First-principles data

PET-OMat-S (machine-learned potential) gives YSH (space group P63/mmc) (+2% biaxial strain in the (11-20) plane, other dimensions held) a lowest optical phonon at the zone centre (negative if imaginary) of 107.9 cm⁻¹. BEEF-vdW gives SrLaInSn (space group F-43m) a lowest optical phonon at the zone centre (negative if imaginary) of 80.76 cm⁻¹. r2SCAN gives MnGa (space group P213) (at 10 GPa) a lowest optical phonon at the zone centre (negative if imaginary) of 74.52 cm⁻¹. PBEsol gives layered LiMoO2 (space group R-3m, No. 166) (external pressure of 2 GPa) a lowest optical phonon at the zone centre (negative if imaginary) of 272.9 cm⁻¹. PBEsol gives LiNbO3-type zinc tin trioxide (+4.5% [1-100] uniaxial strain, lateral dimensions fixed) a lowest optical phonon at the zone centre (negative if imaginary) of 94.55 cm⁻¹. r2SCAN predicts that orthorhombic Cd5Hg2S6Se (space group Imm2, No. 44) (uniaxial strain ∥ [100]: +1%) has a lowest optical phonon at the zone centre (negative if imaginary) of 17.84 cm⁻¹. r2SCAN gives tetragonal ordered Hf0.25Zr0.75O2 (space group I-42m, No. 121) a lowest optical phonon at the zone centre (negative if imaginary) of 72.93 cm⁻¹, a mean lattice thermal conductivity at 300 K of 3.596 W/(m K), a lattice thermal conductivity across the c axis at 300 K of 3.883 W/(m K), a lattice thermal conductivity along the c axis at 300 K of 3.022 W/(m K) and a mean lattice thermal conductivity at 300 K with a single isotope of each element of 3.601 W/(m K). PET-MAD-S 1.6 (machine-learned potential) predicts that orthorhombic Ag2GaSnSr (space group Imm2, No. 44) has a lowest optical phonon at the zone centre (negative if imaginary) of 58.15 cm⁻¹. MACE-MPA-0 (machine-learned potential) predicts that tetragonal RuY2Zn (space group P4/mmm, No. 123) has a lowest optical phonon at the zone centre (negative if imaginary) of 86.75 cm⁻¹. HSE06 gives Mg6In2C (space group P4/mmm) a lowest optical phonon at the zone centre (negative if imaginary) of 78.91 cm⁻¹. vdW-DF3-opt1 predicts that α-tungstic oxide (space group P4/nmm, No. 129) (+4.5% shear deformation between [001] and [110]) has a lowest optical phonon at the zone centre (negative if imaginary) of -161.2 cm⁻¹. SevenNet-l3i5 (machine-learned potential) predicts that Ta3Nb2Au (space group P4/mmm) (remark: doubtful: it relaxed to a cell whose proportions differ from the given one's by over 8%) has a lowest optical phonon at the zone centre (negative if imaginary) of 63.49 cm⁻¹.